Calculated properties

According to r2SCAN+rVV10, iridium tetrafluoride (space group P2₁/c) has a sizes of spin moments (with spin-orbit coupling, Ir) of 0.27 μB.